Simulation summary

* tetragonal Ta8Fe(301) surface (I4/mmm, #139): r²SCAN work function φ 4.73 eV
* tetragonal PrCu2Sn2(105) surface (I4/mmm, #139): r2SCAN+rVV10 work function φ 3.62 eV
* monoclinic Ni4Ge3Si(210) surface (P2_1/m, #11), spin-restricted: r²SCAN work function φ 5.01 eV
* monoclinic Mg2Ni2Ga(221) surface (C2/c, #15), spin-restricted: r²SCAN work function φ 4.08 eV
* orthorhombic WFeB(101) surface (Pnma, #62): r²SCAN work function φ 4.53 eV
* tetragonal Ti5Te4(310) surface (I4/m, #87): r2SCAN+rVV10 work function φ 4.00 eV
* Ta3Ru4Cu (Im-3m), (100) surface: r²SCAN work function φ 3.41 eV
* orthorhombic TiRhAs(101) surface (Pnma, #62): r²SCAN work function φ 3.93 eV
* hexagonal Th5CSb3(21-30) surface (P6_3/mcm, #193): r²SCAN work function φ 3.61 eV
* hexagonal Ta2Cr3Si(21-30) surface (P6_3/mmc, #194), spin-restricted: r²SCAN work function φ 4.06 eV
* Fe2CoAl (F-43m), (210) surface: r²SCAN work function φ 4.28 eV
* triclinic Ag3Au2(201) surface (P-1, #2): r²SCAN work function φ 4.67 eV
* orthorhombic AgAsSe(011) surface (Pnma, #62): r²SCAN work function φ 5.27 eV
* Fe4Ge (I4/m), (310) surface: r²SCAN work function φ 4.65 eV
* tetragonal Fe5Co(110) surface (P4/mmm, #123): r²SCAN work function φ 4.92 eV
* TiW2 (Fmmm), (111) surface: r²SCAN work function φ 4.28 eV